Calculated properties

- fluorite-type silica: PET-MAD-S 1.6 (machine-learned potential) total-energy difference E − E_C2/c 1333 meV per atom